| formula | symmetry | functional | volume [Å³/atom] |
|---|---|---|---|
| Y₂Ge | P6̄2m | r²SCAN+rVV10 | 25.6 |
| spinel Rh₂CoO₄ | - | r²SCAN+U | 11.1 |